First-principles data

We ran HSE12s on a (11-20) slab of HfV3C4 in R-3m (7.5 Å thick layer) and found that its DOS within ~0.2 eV of EF is 0.315 states/eV per atom.

When a (1 0 0) slab of YTi2Ga2 in I4/mmm (8.0 Å thick layer) is calculated with DFT-HSE06 (remark: doubtful: the cells may be in different spin or electronic states, so their differences needn't come from the stated change), the DOS within ~0.2 eV of EF is 0.496 states/eV per atom, the spin polarization ratio near the Fermi energy is 0.44 % and the maximum local spin moment is 1.495 μ_B.

We ran r2SCAN+rVV10 on a neutral missing Cr atom (VCr) in CrFe2GaC in P4/mmm (30 atoms/cell) and found that its DOS within ~0.4 eV of EF is 0.647 states/eV per atom, its spin polarization ratio near the Fermi energy is -32.75 %, its total magnetic moment per cell is 36.8 μ_B and its maximum local spin moment is 2.275 μ_B.

We ran DFT-PBEsol on a neutral missing Y atom (VY) in YRhAu2 in P4/mmm (32-atom supercell, referenced to the pure elements) and found that its formation energy is 4.2 eV.

When a neutral missing Ir atom (VIr) in SrMgIrGe2 in I-4m2 (25-atom supercell, referenced to the pure elements) is calculated with optB88-vdW (remark: doubtful: it includes the strain energy of another functional's geometry), the formation energy is 1.1 eV.

When Cu2CdGeSeS3 in Cm is calculated with DFT-HSE06 (remark: doubtful: it includes the strain energy of another functional's geometry), the formation enthalpy is -0.5 eV/atom.

When a neutral missing Te atom (VTe) (site 2 of 2) in La8SnBi3Te4 in R-3m (32-atom supercell, referenced to the pure elements) is calculated with r2SCAN+rVV10, the formation energy is 4.7 eV.

When a film with its surfaces parallel to the (001) planes of NiHfAs2 (ca. 13 Å thick, in the ordered crystal's own setting, outermost As sites occupied by Bi) is calculated with optB86b-vdW, the DOS within ~0.2 eV of EF is 0.432 states/eV per atom.

When the (101) surface of Pd3Cu2 in P4/mmm (10.8 Å film) is calculated with DFT-HSE06, the work function φ is 4.8 eV.

We ran DFT-PBEsol on the (100) surface of Pt2Pd8Bi in C2/m (13.8 Å film) and found that its DOS within ~0.2 eV of EF is 1.289 states/eV per atom.

We ran HISS on a (0 1 0) slab of Ag2Al in P21/m (6.0 Å thick layer) and found that its DOS within ~0.2 eV of EF is 0.238 states/eV per atom.

When a (10-10) slab of Hf6GaP2 in P-62m (18.5 Å thick layer) is calculated with SOGGA (remark: doubtful: it includes the strain energy of another functional's geometry), the surface energy is 2.1 J m⁻².